DFT results

Ir4Ga3Al intermetallic (P4/mmm); r2SCAN meta-GGA; total magnetic moment per atom 0.00 μ_B/atom
(S12)(CO2) (R-3m); HSE06+D3; total magnetic moment per atom 0.00 μ_B/atom
LuGa(BO3)2 (R-3); r2SCANh; total magnetic moment per atom 0.00 μ_B/atom
Fe3Ag3Au2 intermetallic (P4/mmm); r2SCAN meta-GGA (remark: the magnetic order is undecided); total magnetic moment per atom 0.00 μ_B/atom
titanium niobium oxide Ti2NbO3 (P-62m); r2SCAN+U; total magnetic moment per atom 0.00 μ_B/atom
AcHO (Pnma); r2SCAN meta-GGA; total magnetic moment per atom 0.00 μ_B/atom
CrGe5Te6Se (R3m); r2SCAN meta-GGA (remark: the magnetic order is undecided); total magnetic moment per atom 0.00 μ_B/atom
AlV3O6F2 (Pmm2); HSE06 hybrid DFT (remark: the magnetic order is undecided); total magnetic moment per atom 0.33 μ_B/atom
gadolinium gold oxide Gd2Au4O9 (P42/mnm); r2SCAN meta-GGA (remark: the magnetic order is undecided); total magnetic moment per atom 0.00 μ_B/atom
Al4GeO8 (P42/nnm); r2SCAN meta-GGA; total magnetic moment per atom 0.00 μ_B/atom
ScZrNb4Cu3 intermetallic (Fmmm); r2SCAN meta-GGA; total magnetic moment per atom 0.00 μ_B/atom
chromium ruthenium carbide Cr4RuC4 (R3m); r2SCAN meta-GGA (remark: the magnetic order is undecided); total magnetic moment per atom 0.00 μ_B/atom
copper ruthenium selenide CuRuSe4 (P21/c); r2SCAN meta-GGA; total magnetic moment per atom 0.00 μ_B/atom
ThRh2Zn intermetallic (P4/mmm); GGA-PBEsol; total magnetic moment per atom 0.00 μ_B/atom
calcium gallium titanium nitride CaGaTiN3 (Cc); HSE06 hybrid DFT; total magnetic moment per atom 0.00 μ_B/atom
yttrium hafnium nitride YHfN2 (R-3m); r2SCAN meta-GGA; total magnetic moment per atom 0.00 μ_B/atom